First-principles data

With PET-OMAD-S (machine-learned potential), we obtain for orthorhombic Pd4Te (space group Fdd2, No. 43) a V/N of 16.1 Å3/atom. With DFT-PBEsol, we obtain for the monoclinic CoCu4Al5 (100) surface (space group C2/m, No. 12) (slab thickness = 15.0 Å) a work function φ of 4.22 eV. Calculations on a neutral platinum monovacancy (V_Pt) in monoclinic PtAu3 (space group C2/m, No. 12) (Pt-rich case, periodic cell with 32 atoms) with r2SCAN+SOC (remark: doubtful: it includes the strain energy of another functional's geometry) yield an energy of formation of 0.53 eV. Calculations on orthorhombic ordered Hg0.5Zn0.5Se (space group Pna21, No. 33) with MACE-MPA-0 (machine-learned potential) yield a lowest zone-center optical phonon frequency (negative if imaginary) of 27.00 cm⁻¹. With DFT-r2SCAN, we obtain for a neutral Sb-on-In antisite (site 1 of 3) in In3Al3P5Sb (space group Cm) (36-atom cell, from the pure elements) an energy of formation of 2.08 eV. Calculations on the hexagonal SrHg3 (0001) surface (space group P63/mmc, No. 194) (slab thickness = 7.6 Å) with DFT-PBEsol yield a surface formation energy of 0.58 J m⁻². Calculations on Sn substituting for Si (site 1 of 6) in PdNi2Si3 (space group P4mm) (1 in 24) with MS-B86bl (remark: doubtful: it includes the strain energy of another functional's geometry) yield a substitution energy E_sub of 1.14 eV. Calculations on a neutral In interstitial in In3Ga3As2Sb4 (space group P3m1) (36-atom cell) with DFT-r2SCAN yield a displacement d_max of the most displaced host atom of 0.239 Å. With DFT-HSE06, we obtain for a substitutional iodine impurity at the selenium site (I_Se) (next to 4 Cd) in trigonal Cd3Hg3S4Se2 (space group P3m1, No. 156) (sublattice concentration 1/6) (remark: doubtful: it includes the strain energy of another functional's geometry) a substitution energy E_sub of 0.96 eV. With DFT-r2SCAN, we obtain for the orthorhombic Hf2ZnC (001) surface (space group Cmcm, No. 63) (slab thickness = 4.5 Å) a surface formation energy of 1.84 J m⁻². With DFT-PBEsol, we obtain for a neutral selenium monovacancy (V_Se) (site 1 of 4) in a sheet of Hf3TaSe8 (36-atom host supercell, chemical potentials taken from the elemental phases) an energy of formation of 2.81 eV. With DFT (LDA), we obtain for tetragonal Ni4AuAl3 (space group P4/mmm, No. 123) a density of states N(E) averaged over approximately E_F ± 0.4 eV of 0.474 states/eV per atom.